Simulation summary

formula	space group	case	measured	functional	remark	ionization potential (IP) [eV]
monoclinic HfO2	P21/c	(010) surface, 7.8 Å film	-	PBE	-	3.8
Ga2Al3P4As	R3m	(11-20) surface, 5.8 Å film	-	PBEsol	-	5.5
GeC	-	two-dimensional (2D) nanosheet	-	HSE06	-	5.3
ordered HgS$_{0.5}$Te$_{0.5}$	R3m	(11$\bar{2}$0) surface plane, 8.8 Å thick film	-	r2SCAN+D3(BJ)	-	5.4
SnSSe	Cm	two-dimensional (2D) nanosheet, 1-layer-thick film	-	LDA	doubtful	6.4
ordered AlP$_{0.5}$As$_{0.5}$	R3m	(11$\bar{2}$0) surface plane, 7.9 Å thick film	-	PBE	-	5.5
MnCl$_{3}$	P3$_{2}$12	two-dimensional (2D) nanosheet, 2-layer stack	-	HSE06	not the ground state	8.0
CdAs	Pbca	(010) surface, 7.8 Å film	-	r2SCAN	-	4.7
ordered In$_{0.5}$Ga$_{0.5}$S$_{0.25}$Se$_{0.75}$	Cm	two-dimensional (2D) nanosheet, 2-layer stack	-	PBE+D3	doubtful	5.9
SnBiSbTe$_{4}$	-	two-dimensional (2D) nanosheet	-	PBEsol	-	5.1
YScAlN$_{3}$	P3m1	(11$\bar{2}$0) surface plane, 8.0 Å thick film	-	PBE	-	2.9
Bi$_{2}$Te$_{3}$	R$\bar{3}$m	two-dimensional (2D) nanosheet, 2-layer stack	Bi2Te3 (R-3m): ionisation energy = 5.3 eV (photoemission threshold)	PBE+D3(BJ)	-	5.0
ordered AlSe$_{0.5}$S$_{0.5}$	Pmn2$_{1}$	(100) surface plane, 9.4 Å thick film	-	PBE0@PBE	-	6.0
Si$_{2}$CN$_{4}$	Aea2	(100) surface plane, 8.3 Å thick film	-	PBEsol	-	6.5
ordered Ga$_{0.75}$Al$_{0.25}$P$_{0.75}$As$_{0.25}$	R3m	(11$\bar{2}$0) surface plane, 9.7 Å thick film	-	PBEsol	-	5.3
antifluorite Mg$_{2}$Sn	Fm$\bar{3}$m	(111) surface plane, 3.9 Å thick film	-	PBEsol	-	3.7
Bi$_{2}$OSe$_{2}$	P4/nmm	(100) surface plane, 8.1 Å thick film	-	PBEsol	-	5.3
galena (PbS)	-	(001) surface plane, 6.0 Å thick film	PbS (Fm-3m): ionisation energy = 5 eV (photoemission threshold)	revTPSS	-	4.5
RbF	Fm$\bar{3}$m	(001) surface plane, 5.5 Å thick film	-	LAK	-	6.0
GeCrTe$_{3}$	R$\bar{3}$	two-dimensional (2D) nanosheet, 1-layer-thick film	-	PBEsol	-	4.8
ordered Sb$_{2}$Te$_{0.75}$S$_{2.25}$	-	two-dimensional (2D) nanosheet	-	PBE	doubtful	5.4
BiSb$_{3}$Se$_{3}$Te$_{3}$	-	neutral $\mathrm{V_{Se}}$ defect (next to 1 Bi and 5 Sb) in a sheet, supercell of 20 atoms	-	PBEsol	doubtful	4.4
TlBiSeTe	R3m	(11$\bar{2}$0) surface plane, 8.7 Å thick film	-	PBEsol	-	4.6
PbF2	Fm-3m	(111) surface, 17.0 Å film	-	HSE06@PBE	-	7.6
ordered Ge$_{0.5}$Si$_{0.5}$O$_{2}$	Cmmm	(100) surface plane, 9.2 Å thick film	-	LDA	-	8.1
ordered WS$_{1.5}$Se$_{0.5}$	Pm	two-dimensional (2D) nanosheet, 2-layer stack	-	HSE06@PBE	doubtful	5.0
Y$_{2}$CSe	-	slab model of the (11$\bar{2}$0) surface, ~7 Å thick, indexed on the ordered crystal's axes	-	PBE	-	3.3
Bi3SbTe6	Pm	sheet, 2 layers	-	HSE06	-	5.1
Al2O3	Pbcn	(010) surface, 4.8 Å film	-	PBE+D3(BJ)	-	6.2
ScInAlN$_{3}$	P3m1	(11$\bar{2}$0) surface plane, 9.4 Å thick film	-	PBEsol	-	4.2
hexagonal ZnSe	-	(11$\bar{2}$0) surface plane, 8.0 Å thick film	ZnSe (F-43m): ionisation energy = 6.82 eV (vacuum-cleaved surface)	r2SCAN	-	6.1
RbSO2F	P21/m	(001) face, t_film = 13.6 Å	-	PBE0@PBE	-	7.7